Simulation summary

formula, symmetry, method, volume [Å³/atom]
Si2S, Cmcm, HSE06+D3, 20.5